First-principles data

hydroxylated α-cristobalite SiO2(101) (single silanols, 4.9 OH/nm²), N atom (in C16H41N4Nb; bonded to H, 2 C and Nb; donating an H bond to O; N-C 1.49 Å, N-Nb 2.38 Å) of reacted Nb(NtBu)(NEt2)3 (turned into C16H41N4Nb (with H2 from the slab, on O)), coverage 0.61 per nm²
functional: HSE06 ΔSCF on r²SCAN+rVV10 geometries
remark: not checked against measurements; other products may be lower
core-level N 1s binding-energy shift (relative to N bonded to 2 C and Nb in gaseous Nb(NtBu)(NEt2)3): 2.76 eV

beta-silicon nitride, V(N)–V(Si), charge -3, on the N site with 3 Si at 1.73 Å, atom: N with 2 Si at 1.61 to 1.62 Å, 1.9 Å from the defect
functional: r²SCAN ΔSCF
remark: such values missed their lab check
core-level N 1s binding-energy shift (relative to the same site in the perfect crystal): -4.07 eV
core-level N 1s binding-energy shift (relative to the mean over N's sites in the perfect crystal): -3.97 eV
initial-state part of the N 1s shift (relative to the same site in the perfect crystal): -3.89 eV
final-state (screening) part of the N 1s shift (relative to the same site in the perfect crystal): -0.18 eV